crystal; space group; method; remark; top zone-centre optical mode [cm-1]
FeRu7; Fm-3m; MACE-MPA-0 (machine-learned potential); without LO-TO splitting; 135